With r²SCAN, we obtain for Sn4SSeTe2 (space group R3m) (+3.6% biaxial strain in the (11-20) plane) (remark: doubtful: the cells may differ in a second way, such as a distortion that only some of them made, so their differences needn't come from the stated change) a computed band gap Eg of 0.15 eV.